Calculated properties

Ti2Co2Sn (Cmmm)
functional: r2SCAN meta-GGA
magnetic moment: 0.00 μB/atom

Ra2CaAmO6 (P21/c, no. 14)
functional: r2SCAN meta-GGA
magnetic moment: 0.00 μB/atom

Sc2FeRu3 (R-3m, no. 166)
functional: r2SCAN meta-GGA
magnetic moment: 0.35 μB/atom

brannerite-type PuTi2O6
functional: r2SCAN meta-GGA
magnetic moment: 0.44 μB/atom

LaMnC2 (Amm2, no. 38)
functional: r2SCAN meta-GGA
magnetic moment: 0.58 μB/atom

La5CoZn2 (Pbam, no. 55)
functional: r2SCAN meta-GGA
magnetic moment: 0.00 μB/atom

Cs3AgMn2Cl9 (P-3m1, no. 164)
functional: r2SCAN+U+rVV10
magnetic moment: 0.60 μB/atom

BaCrSe2 (P4/nmm, no. 129)
functional: r2SCAN+rVV10
magnetic moment: 0.00 μB/atom